Formula & Symmetry & Theory & Result \\
\hline
HfTaCu & P4/nmm, #129 & PET-MAD-S 1.6 (machine-learned potential) & Voigt–Reuss–Hill shear modulus 46.46 GPa; aggregate Young's modulus Y (VRH) 124.5 GPa; elastic stiffness coefficient c11 154.3 GPa; elastic stiffness coefficient c12 114.4 GPa; elastic stiffness coefficient c13 110.4 GPa; elastic stiffness coefficient c33 198.3 GPa \\
NbPt₃ & Pm-3m, #221 & PET-OMat-S (machine-learned potential) & Voigt–Reuss–Hill shear modulus 79.18 GPa; aggregate Young's modulus Y (VRH) 214.6 GPa; elastic stiffness coefficient c11 330.7 GPa; elastic stiffness coefficient c12 204.9 GPa; elastic stiffness coefficient c44 92.35 GPa; Poisson's ratio (Voigt–Reuss–Hill average) 0.355 \\
Sr2N2H & C2/c & PET-OMat-S (machine-learned potential) & Voigt–Reuss–Hill shear modulus 21.78 GPa; aggregate Young's modulus Y (VRH) 55.74 GPa; Poisson's ratio (Voigt–Reuss–Hill average) 0.280; longitudinal wave velocity of the polycrystalline aggregate 4.380 km/s; polycrystalline shear wave velocity 2.423 km/s; Debye temperature from elastic wave velocities 305.1 K \\
Cd₅Se₄Te & R3m, #160 & Stillinger-Weber (force field) & Voigt–Reuss–Hill shear modulus 27.57 GPa; aggregate Young's modulus Y (VRH) 69.90 GPa; elastic stiffness coefficient c11 87.75 GPa; elastic stiffness coefficient c12 31.58 GPa; elastic stiffness coefficient c13 29.52 GPa; elastic stiffness coefficient c33 94.81 GPa \\
Sr₂TeH₂ & I4/mmm, #139 & PET-MAD-S 1.6+D3(BJ) (machine-learned potential) & Voigt–Reuss–Hill shear modulus 28.08 GPa; aggregate Young's modulus Y (VRH) 67.75 GPa; elastic stiffness coefficient c11 102.4 GPa; elastic stiffness coefficient c12 8.43 GPa; elastic stiffness coefficient c13 18.86 GPa; elastic stiffness coefficient c33 57.10 GPa \\
Zn₃HgS₃Te & Pmm2, #25 & Stillinger-Weber (force field) & Voigt–Reuss–Hill shear modulus 21.42 GPa; aggregate Young's modulus Y (VRH) 59.07 GPa; Poisson's ratio (Voigt–Reuss–Hill average) 0.379; longitudinal wave velocity of the polycrystalline aggregate 4.435 km/s; polycrystalline shear wave velocity 1.959 km/s; Debye temperature from elastic wave velocities 231.2 K \\
YInTe2 & R-3m & SevenNet-l3i5 (machine-learned potential) & Voigt–Reuss–Hill shear modulus 12.70 GPa; aggregate Young's modulus Y (VRH) 32.73 GPa; elastic stiffness coefficient c11 46.37 GPa; elastic stiffness coefficient c12 13.47 GPa; elastic stiffness coefficient c13 18.02 GPa; elastic stiffness coefficient c33 40.46 GPa \\
Cu₂SnBr₆ & R-3, #148 & PET-MAD-S 1.6+D3(BJ) (machine-learned potential) & Voigt–Reuss–Hill shear modulus 9.24 GPa; aggregate Young's modulus Y (VRH) 23.42 GPa; elastic stiffness coefficient c11 45.57 GPa; elastic stiffness coefficient c12 18.85 GPa; elastic stiffness coefficient c13 3.88 GPa; elastic stiffness coefficient c33 22.28 GPa \\
Cs₂LiAlCl₆ & Fm-3m, #225 & vdW-DF-cx & Voigt–Reuss–Hill shear modulus 18.17 GPa; aggregate Young's modulus Y (VRH) 45.17 GPa; elastic stiffness coefficient c11 48.25 GPa; elastic stiffness coefficient c12 19.87 GPa; elastic stiffness coefficient c44 21.43 GPa \\
TaRhIr2 & P4/mmm & SevenNet-l3i5 (machine-learned potential) & Voigt–Reuss–Hill shear modulus 91.61 GPa; aggregate Young's modulus Y (VRH) 250.0 GPa; elastic stiffness coefficient c11 415.8 GPa; elastic stiffness coefficient c12 242.7 GPa; elastic stiffness coefficient c13 260.2 GPa; elastic stiffness coefficient c33 405.6 GPa \\
NaLiGeF₆ & P312, #149 & PET-MAD-S 1.6 (machine-learned potential) & Voigt–Reuss–Hill shear modulus 23.20 GPa; aggregate Young's modulus Y (VRH) 58.09 GPa; elastic stiffness coefficient c11 83.32 GPa; elastic stiffness coefficient c12 29.55 GPa; elastic stiffness coefficient c13 21.34 GPa; elastic stiffness coefficient c33 52.06 GPa \\
Pb6SeTe5 & C2/m & DFT (PBEsol) & Voigt–Reuss–Hill shear modulus 27.21 GPa; aggregate Young's modulus Y (VRH) 68.12 GPa; Poisson's ratio (Voigt–Reuss–Hill average) 0.252; longitudinal wave velocity of the polycrystalline aggregate 3.139 km/s; polycrystalline shear wave velocity 1.808 km/s \\
SrCa2PbTe3Se & Pm & PET-MAD-S 1.6 (machine-learned potential) & Voigt–Reuss–Hill shear modulus 24.03 GPa; aggregate Young's modulus Y (VRH) 59.78 GPa; Γ-point frequency of the computational cell's topmost phonon branch 208.9 cm⁻¹; E_mix (ref. SrCa₂PbTe₄ and SrCa₂PbSe₄, both P2/m) 18.39 meV per atom; Poisson's ratio (Voigt–Reuss–Hill average) 0.244; longitudinal wave velocity of the polycrystalline aggregate 3.663 km/s \\
Mg2Cu3As & R-3m & SevenNet-0 (machine-learned potential) & Voigt–Reuss–Hill shear modulus 25.92 GPa; aggregate Young's modulus Y (VRH) 71.25 GPa; elastic stiffness coefficient c11 128.6 GPa; elastic stiffness coefficient c12 75.11 GPa; elastic stiffness coefficient c13 76.02 GPa; elastic stiffness coefficient c33 141.9 GPa \\
Ga₃Al₂P₃Sb₂ & R3m, #160 & PET-OMAD-S (machine-learned potential) & Voigt–Reuss–Hill shear modulus 33.12 GPa; aggregate Young's modulus Y (VRH) 84.97 GPa; elastic stiffness coefficient c11 110.0 GPa; elastic stiffness coefficient c12 42.47 GPa; elastic stiffness coefficient c13 38.18 GPa; elastic stiffness coefficient c33 129.8 GPa \\
Ti₂AgNiAl₂ & P-6m2, #187 & SevenNet-l3i5 (machine-learned potential) & Voigt–Reuss–Hill shear modulus 40.73 GPa; aggregate Young's modulus Y (VRH) 109.7 GPa; elastic stiffness coefficient c11 206.7 GPa; elastic stiffness coefficient c12 133.7 GPa; elastic stiffness coefficient c13 81.35 GPa; elastic stiffness coefficient c33 130.1 GPa \\
MgNiIn & I4mm, #107 & SevenNet-l3i5 (machine-learned potential) & Voigt–Reuss–Hill shear modulus 21.29 GPa; aggregate Young's modulus Y (VRH) 58.21 GPa; elastic stiffness coefficient c11 94.27 GPa; elastic stiffness coefficient c12 82.13 GPa; elastic stiffness coefficient c13 65.10 GPa; elastic stiffness coefficient c33 70.60 GPa \\
K₂TlPO₄ & Imm2, #44 & MACE-MPA-0 (machine-learned potential) & Voigt–Reuss–Hill shear modulus 11.66 GPa; aggregate Young's modulus Y (VRH) 31.21 GPa; Poisson's ratio (Voigt–Reuss–Hill average) 0.338; longitudinal wave velocity of the polycrystalline aggregate 3.328 km/s; polycrystalline shear wave velocity 1.646 km/s; Debye temperature from elastic wave velocities 209.1 K \\
ZrAg2In4 & P4/mmm & PET-MAD-S 1.6 (machine-learned potential) & Voigt–Reuss–Hill shear modulus 29.06 GPa; aggregate Young's modulus Y (VRH) 76.45 GPa; elastic stiffness coefficient c11 111.0 GPa; elastic stiffness coefficient c12 48.80 GPa; elastic stiffness coefficient c13 46.80 GPa; elastic stiffness coefficient c33 113.7 GPa \\
SrCuGa2Sn & Imm2 & SevenNet-l3i5 (machine-learned potential) & Voigt–Reuss–Hill shear modulus 16.08 GPa; aggregate Young's modulus Y (VRH) 43.86 GPa; Poisson's ratio (Voigt–Reuss–Hill average) 0.363; longitudinal wave velocity of the polycrystalline aggregate 3.489 km/s; polycrystalline shear wave velocity 1.616 km/s; Debye temperature from elastic wave velocities 193.2 K \\
ZrTaW₂Si₂ & Fmm2, #42 & PET-OMat-S (machine-learned potential) & Voigt–Reuss–Hill shear modulus 102.2 GPa; aggregate Young's modulus Y (VRH) 264.5 GPa; Poisson's ratio (Voigt–Reuss–Hill average) 0.294; longitudinal wave velocity of the polycrystalline aggregate 5.386 km/s; polycrystalline shear wave velocity 2.907 km/s; Debye temperature from elastic wave velocities 383.9 K \\
Ba₂SrCaBi₂Br₂ & R3m, #160 & PET-MAD-S 1.6 (machine-learned potential) & Voigt–Reuss–Hill shear modulus 12.61 GPa; aggregate Young's modulus Y (VRH) 32.57 GPa; Γ-point frequency of the computational cell's topmost phonon branch 155.9 cm⁻¹; E_mix (ref. BaCaBiBr and BaSrBiBr, both R-3m) 4.664 meV per atom; Poisson's ratio (Voigt–Reuss–Hill average) 0.291; longitudinal wave velocity of the polycrystalline aggregate 2.941 km/s \\
Zr₄PtCu & I422, #97 & MACE-MPA-0 (machine-learned potential) & Voigt–Reuss–Hill shear modulus 22.11 GPa; aggregate Young's modulus Y (VRH) 62.49 GPa; elastic stiffness coefficient c11 155.4 GPa; elastic stiffness coefficient c12 117.5 GPa; elastic stiffness coefficient c13 91.03 GPa; elastic stiffness coefficient c33 166.8 GPa \\
LaYSeP & R3m, #160 & PET-MAD-S 1.6 (machine-learned potential) & Voigt–Reuss–Hill shear modulus 39.44 GPa; aggregate Young's modulus Y (VRH) 99.81 GPa; elastic stiffness coefficient c11 123.7 GPa; elastic stiffness coefficient c12 36.98 GPa; elastic stiffness coefficient c13 53.37 GPa; elastic stiffness coefficient c33 103.5 GPa \\
Ba₄CaS₅ & R-3m, #166 & MACE-MPA-0 (machine-learned potential) & Voigt–Reuss–Hill shear modulus 26.11 GPa; aggregate Young's modulus Y (VRH) 65.66 GPa; elastic stiffness coefficient c11 76.75 GPa; elastic stiffness coefficient c12 27.20 GPa; elastic stiffness coefficient c13 30.85 GPa; elastic stiffness coefficient c33 74.78 GPa \\
ScAl2N3 & I-4m2 & GAM & Voigt–Reuss–Hill shear modulus 67.51 GPa; aggregate Young's modulus Y (VRH) 178.0 GPa; elastic stiffness coefficient c11 317.9 GPa; elastic stiffness coefficient c12 40.77 GPa; elastic stiffness coefficient c13 128.8 GPa \\
Mg₂Zn₂SnPbO₈ & C2/m, #12 & SevenNet-l3i5 (machine-learned potential) & Voigt–Reuss–Hill shear modulus 58.10 GPa; aggregate Young's modulus Y (VRH) 150.9 GPa; Poisson's ratio (Voigt–Reuss–Hill average) 0.298; longitudinal wave velocity of the polycrystalline aggregate 5.757 km/s; polycrystalline shear wave velocity 3.086 km/s; Debye temperature from elastic wave velocities 444.3 K \\
Ag₂MnPbTe₄ & I-42m, #121 & SevenNet-l3i5 (machine-learned potential) & Voigt–Reuss–Hill shear modulus 7.18 GPa; aggregate Young's modulus Y (VRH) 20.04 GPa; elastic stiffness coefficient c11 37.33 GPa; elastic stiffness coefficient c12 27.56 GPa; elastic stiffness coefficient c13 29.69 GPa; elastic stiffness coefficient c33 42.38 GPa \\
Cs₂MgGeCl₆ & Fm-3m, #225 & PET-MAD-S 1.6 (machine-learned potential) & Voigt–Reuss–Hill shear modulus 19.13 GPa; aggregate Young's modulus Y (VRH) 47.69 GPa; elastic stiffness coefficient c11 59.06 GPa; elastic stiffness coefficient c12 17.52 GPa; elastic stiffness coefficient c44 18.10 GPa; Poisson's ratio (Voigt–Reuss–Hill average) 0.247 \\
NiAu₇ & Fm-3m, #225 & PET-OMat-S (machine-learned potential) & Voigt–Reuss–Hill shear modulus 14.70 GPa; aggregate Young's modulus Y (VRH) 42.63 GPa; elastic stiffness coefficient c11 150.3 GPa; elastic stiffness coefficient c12 136.9 GPa; elastic stiffness coefficient c44 24.70 GPa; Poisson's ratio (Voigt–Reuss–Hill average) 0.450 \\
MnPdNi₄ & F-43m, #216 & MACE-MPA-0 (machine-learned potential) & Voigt–Reuss–Hill shear modulus 71.07 GPa; aggregate Young's modulus Y (VRH) 186.3 GPa; elastic stiffness coefficient c11 247.1 GPa; elastic stiffness coefficient c12 122.5 GPa; elastic stiffness coefficient c44 77.63 GPa; Poisson's ratio (Voigt–Reuss–Hill average) 0.311 \\
In₅GaAs₆ & C222, #21 & PET-MAD-S 1.6 (machine-learned potential) & Voigt–Reuss–Hill shear modulus 27.07 GPa; aggregate Young's modulus Y (VRH) 70.00 GPa; Poisson's ratio (Voigt–Reuss–Hill average) 0.293; H_V (empirical estimate) 4.088 GPa; longitudinal wave velocity of the polycrystalline aggregate 4.093 km/s; polycrystalline shear wave velocity 2.215 km/s \\